Calculated properties

Q: What does PBEsol0 give for La₂ScGaO₆ in C2/m, No. 12?
A: The theoretical smallest direct gap is 6.437 eV.

Q: What does evGW0@PBEsol give for GaBr₂ in C2/m, No. 12 (6 GPa)?
A: The theoretical smallest direct gap is 4.282 eV and the median energy of the optical transitions is 8.658 eV.

Task: estimate the HSE06+D3(BJ) result for TiMo₂S₈ in P3̄m1, No. 164.
Answer: theoretical smallest direct gap 0.599 eV

Q: What does HSE06 give for Fr₂HfH₆ in P3̄m1, No. 164?
A: The theoretical smallest direct gap is 3.330 eV.